First-principles data

3C-SiC (F-43m) at a substitutional Al doping level of 7.6×10²⁰/cm³ (1.56% of Si sites), periodically repeated neutral dopants, lattice constants fixed at the undoped r2SCAN values, no SOC
functional: HSE06 on r²SCAN geometries
remark: not checked against measurements
rms hole–defect scattering matrix element of the dopant multiplied by supercell volume Ω, for q = 0.62 Å⁻¹ at 0.14 eV from the valence band maximum: 22 eV Å³

F-43m SiGe host with indium incorporated at 3.12% of the silicon lattice positions (7.3×10²⁰ cm⁻³), ordered alloy, periodic dopants in charge state q = 0, undoped lattice parameters from r2SCAN, w/o SOC
functional: TASK on r²SCAN geometries
remark: not checked against measurements
rms hole–defect scattering matrix element of the dopant multiplied by supercell volume Ω, for q = 0.57 Å⁻¹ at 0.34 eV from the valence band maximum: 120 eV Å³

GaAs (F-43m) with 6.25% of the Ga atoms replaced by Mg (1.4×10²¹ cm⁻³), periodically repeated neutral dopants, lattice constants fixed at the undoped r2SCAN values, no SOC
functional: HSE06 on r²SCAN geometries
remark: not checked against measurements
rms hole–defect scattering matrix element of the dopant multiplied by supercell volume Ω, for q = 0.78 Å⁻¹ at 0.29 eV from the valence band maximum: 50 eV Å³

SiGe (F-43m) with In on 3.12% of the Ge sites (7.3×10²⁰ cm⁻³), ordered alloy, periodic array of neutral dopants, at the undoped r2SCAN lattice, no spin-orbit coupling
functional: HSE06 on r²SCAN geometries
remark: not checked against measurements
rms hole–defect scattering matrix element of the dopant multiplied by supercell volume Ω, for q = 0.57 Å⁻¹ at 0.34 eV from the valence band maximum: 110 eV Å³

hexagonal 2H-WSe2 (P63/mmc) with W sites 2% occupied by Ta (3.2×10²⁰ dopants/cm³), ordered uncharged dopants in a bulk layered crystal, r2SCAN+rVV10-optimized lattice of the undoped material, spin-orbit effects ignored
functional: TASK on r²SCAN+rVV10 geometries
remark: not checked against measurements
rms hole–defect scattering matrix element of the dopant multiplied by supercell volume Ω, for q = 1.16 Å⁻¹ at 0.22 eV from the valence band maximum: 25 eV Å³

2H-WS2 (P63/mmc) with P on 2.08% of the S sites (7.7×10²⁰ cm⁻³), bulk layered crystal, periodic array of neutral dopants, at the undoped r2SCAN+rVV10 lattice, no spin-orbit coupling
functional: TASK on r²SCAN+rVV10 geometries
remark: not checked against measurements
rms hole–defect scattering matrix element of the dopant multiplied by supercell volume Ω, for q = 0.66 Å⁻¹ at 0.67 eV from the valence band maximum: 110 eV Å³

hexagonal 2H-MoS2 (P63/mmc) with Mo sites 2% occupied by V (3.7×10²⁰ dopants/cm³), ordered uncharged dopants in a bulk layered crystal, r2SCAN+rVV10-optimized lattice of the undoped material, spin-orbit effects ignored
functional: r²SCAN on r²SCAN+rVV10 geometries
remark: not checked against measurements
rms hole–defect scattering matrix element of the dopant multiplied by supercell volume Ω, for q = 0.46 Å⁻¹ at 0.31 eV from the valence band maximum: 110 eV Å³

2H-MoS2 (P63/mmc) with P on 1% of the S sites (3.7×10²⁰ cm⁻³), bulk layered crystal, periodic array of neutral dopants, at the undoped r2SCAN+rVV10 lattice, no spin-orbit coupling
functional: r²SCAN on r²SCAN+rVV10 geometries
remark: not checked against measurements
rms hole–defect scattering matrix element of the dopant multiplied by supercell volume Ω, for q = 0.46 Å⁻¹ at 0.31 eV from the valence band maximum: 130 eV Å³